Computed values

formula  symmetry  system  functional  remark  result
MgZr$_2$As$_2$ (101) surface  P4/mbm  12.8 Å film  HSE06  doubtful: it includes the strain energy of another functional's geometry  surface formation energy 1.6 J/m^2
YIr$_3$  C2/m  -  vdW-DF-cx  -  density of states N(E) averaged over approximately E$_F$ ± 0.4 eV 0.901 states/eV per atom
Mg$_4$ZnIn$_5$ (101) surface  P4/mmm  12.6 Å film  r2SCAN  -  E$_{vac}$ − E$_F$ 3.8 eV
Zr6C2N  -  (101) film, about 10 Å thick ({301} on the underlying tetragonal axes), with B for the outermost C  PBEsol  -  computed E$_{gap}$ 0.0 eV
BaSrGa$_2$Al$_2$  P4mm  neutral vacancy on the gallium sublattice (V$_{Ga}$) (site 1 of 2), 24-atom cell  M06-SX  -  density of states N(E) averaged over approximately E$_F$ ± 0.4 eV 0.321 states/eV per atom
RuSn$_2$ (100) surface  I4/mcm  15.9 Å film  PBEsol  -  surface formation energy 1.3 J/m^2
SrMgLaIn  F$\bar{4}$3m  -  PBEsol  -  formation enthalpy -0.3 eV/atom
Ag$_6$Cu  R$\bar{3}$m  neutral vacancy on the silver sublattice (V$_{Ag}$) (site 3 of 3), 28-atom cell  r2SCAN  -  mean outward relaxation of the nearest neighbours around the defect -0.020 Å; maximum host-atom displacement 0.046 Å
Hf$_5$In (10$\bar{1}$0) surface  P$\bar{6}$2m  18.8 Å film  r2SCAN  -  average distance from each atom to its closest neighbor 3.056 Å; separation of the film's two opposite outermost atomic planes 17.12 Å; minimum distance between any two atoms 2.964 Å
MgAlInSnO$_6$  R3  -  PBEsol  -  elastic tensor component C$_{44}$ 74.92 GPa; maximum zone-centre vibrational frequency of the computational cell 646.2 1/cm; formation energy referenced to the R3 phases of MgIn$_2$SnO$_6$ and MgAl$_2$SnO$_6$ 11.34 meV per atom; VRH Poisson's ratio 0.295; longitudinal sound velocity v$_l$ (polycrystalline) 7.087 km/s; polycrystalline transverse sound velocity 3.822 km/s
FePd$_9$Sn$_2$  P4/mmm  neutral palladium-on-tin antisite defect (Pd$_{Sn}$), 24-atom cell  LDA  -  density of states N(E) averaged over approximately E$_F$ ± 0.4 eV 0.891 states/eV per atom; spin polarisation near the Fermi level -14.69 %; total magnetic moment per cell 8.417 μ_B; max. atomic spin moment m$_s$ 3.209 μ_B
SrNi$_2$P$_2$ (100) surface  I4/mmm  3.9 Å film  HSE06  -  computed lowest direct band-gap energy E$_{dir}$ 0.889 eV